{"formula": "amorphous SiO2 with 4.1 Si-CH3 groups/nm²", "case": "C atom (in C6H10; bonded to 2 C, and to C of the surface) of reacted 3-hexyne (turned into C7H13 (with CH3 from the slab, on Si)), coverage 0.69 × 10¹⁴ cm⁻²", "xc": "PBEsol ΔSCF on r²SCAN+rVV10 geometries", "remark": "its lab check passed, but had no case like this; one small patch, and a learned potential made the glass; other products may be lower", "C 1s core-electron binding energy (CEBE) from the adsorbate-free substrate's vacuum level on a scale anchored to one measured line [eV]": 289.55}